First-principles data

[r2SCAN] AlB2-type titanium diboride (space group P6/mmm), N(B) center, 1 in 16: lattice constant a = 3.006 Å, lattice constant c = 3.251 Å, mean distance from the doped site to its 3 nearest neighbours = 1.724 Å, change in volume per atom = -0.720 %
[WC] intermetallic La2Cu2Ga (space group P4/mbm), (101) slab, 5.2 Å film (remark: doubtful: it includes the strain energy of another functional's geometry): surface energy = 1.2 J/m2
[r2SCAN] Pd6InSb (palladium indium antimonide) (space group P-6m2), neutral Sb(Pd) center (site 2 of 2), 24-atom cell, from the pure elements: formation energy = 0.8 eV
[SCAN+rVV10] L12 Ni3Sn, Rh(Sn) center, 1 in 8: substitution energy = 1.7 eV
[r2SCAN] intermetallic YScAu2Ga2 (space group P-3m1), (11-20) slab, 4.4 Å film: density of states within about 0.2 eV of the Fermi level = 0.840 states/eV per atom
[HSE06] ζ-Ti4N3, (11-20) slab, 5.9 Å film (remark: doubtful: it includes the strain energy of another functional's geometry): surface energy = 2.9 J/m2
[r2SCAN] ZrTi5Ge3 (zirconium titanium germanide) (space group Amm2): volume = 17 Å³/atom
[r2SCAN] Mn4AlC2As (space group P-6m2), (11-20) slab, 5.8 Å film: magnetic moment = 1.4 μB/atom
[r2SCAN] intermetallic SrAu3 (space group R-3m), (11-20) slab, 9.3 Å film (remark: doubtful): work function = 4.2 eV
[optB88-vdW] intermetallic Co5Pt6Cu, thin film exposing the (010) face, about 11 Å thick ({110} on the underlying tetragonal axes): density of states within about 0.2 eV of the Fermi level = 1.214 states/eV per atom, spin polarisation near the Fermi level = -63.74 %, largest spin moment on one atom = 1.979 μB
[r2SCAN+SOC] CaPt3P (calcium platinum phosphide) (space group I4mm), (100) slab, 6.0 Å film: work function = 4.1 eV
[LDA] Ti2N2O (space group Cmc21), (010) surface, 6.0 Å film: ionization potential = 5.2 eV
[vdW-DF3-opt2] InAlBP3 (space group Pmn21), (100) surface, 11.1 Å film (remark: doubtful: it includes the strain energy of another functional's geometry): surface energy = 0.7 J/m2
[PBEsol] intermetallic Nb3Mo2Ru, thin film exposing the (010) face, about 14 Å thick ({110} on the underlying cubic axes), with Pt for the outermost Ru: mean distance to the nearest neighbour = 2.704 Å, height between the outermost atoms = 11.16 Å, distance from a replaced site to the nearest atom of the rest of the film = 2.689 Å
[HISS] CrPt2Pd (space group P4/mmm), neutral Pt-on-Cr antisite, 32-atom cell: density of states within about 0.4 eV of the Fermi level = 0.519 states/eV per atom, spin polarisation near the Fermi level = 20.31 %, net spin moment of the cell = 19.79 μB, largest spin moment on one atom = 3.643 μB
[r2SCAN+SOC] CrTaC2 (chromium tantalum carbide) (space group P4/mmm), (110) slab, 6.5 Å film (remark: doubtful): work function = 4.1 eV